DFT results

Calculations on a sheet of Sb2SSe2 (space group R3m) (1L) with PBEsol+D3 (remark: doubtful) yield an ionization potential of 6.04 eV.
With HSE06, we obtain for a (100) slab of zirconium copper silicide (ZrCu2Si2) (space group I4/mmm) (7.4 Å slab) a mean density of states in a window of roughly ±0.2 eV centred on E_F of 0.442 states/eV per atom.
Calculations on Fe replacing Mo in molybdenum phosphide (MoP) (space group P3m1) (1 in every 18 substituted) with r2SCAN yield a mean density of states in a window of roughly ±0.4 eV centred on E_F of 0.387 states/eV per atom, an electron spin polarization in an energy window around E_F of -3.68 %, a cell spin magnetic moment of 1.828 Bohr magnetons and a max. atomic spin moment m_s of 2.342 Bohr magnetons.
With r2SCAN, we obtain for a neutral Al-on-La antisite (site 1 of 4) in La-Al-Sn compound La9AlSn2 (space group P4/mmm) (supercell size: 24 atoms, reference: pure elements) a defect formation enthalpy ΔH_f of -0.43 eV.
With PBEsol, we obtain for the (100) surface of RaAgSF (space group P4/nmm) (8.6 Å film) a surface formation energy of 0.54 J/m^2.
With r²SCAN+D3(BJ)-ATM, we obtain for Sb substituting for Te (10-fold site) in La2STe2 (space group Cmc21) (1 in 12) a cell spin magnetic moment of 1 Bohr magnetons and a max. atomic spin moment m_s of 0.451 Bohr magnetons.
Calculations on K6AsBi (space group P-6m2) with r2SCAN yield a heat of formation of -0.48 eV atom⁻¹.
With r2SCAN, we obtain for a (100) slab of cerium ruthenium phosphide (CeRu2P2) (space group I4/mmm) (4.0 Å slab) a mean density of states in a window of roughly ±0.2 eV centred on E_F of 0.859 states/eV per atom.
Calculations on the (100) surface of AuAl8 (space group I4/mmm) (8.5 Å film) with LDA (remark: doubtful) yield a mean density of states in a window of roughly ±0.2 eV centred on E_F of 0.401 states/eV per atom.
Calculations on a (10-10) slab of Hf4CN3 (space group P-3m1) (13.6 Å slab) with PBEsol yield a workfunction of 3.51 eV.
With Stillinger-Weber (force field), we obtain for ordered Zn0.375Cd0.625S (space group Pm) a bulk modulus B of 68 GPa.
Calculations on the Co-Cu compound CoCu (space group R-3m) with PBEsol yield a volume per atom of 10.8 Å³/atom.